crystal & case & functional & remark & intrinsic atomic orbital charge on the leaving Sb [e] \\
\hline
second transition structure for H$_2$O$_2$ oxidation of the In-Sb bond in water, In(OH)$_2$(H$_2$O)-SbH$_2$ cluster representing InSb & 3 further explicit waters, etchant at 1 mol/L, multistep oxidation; at this point: Sb-O forms, In-Sb breaks, O-O breaks and H transfer & ωB97M-V/SMD//B3LYP-D4 & probably too high, as this functional overestimates saddles with a long O-O bond & 0.10 \\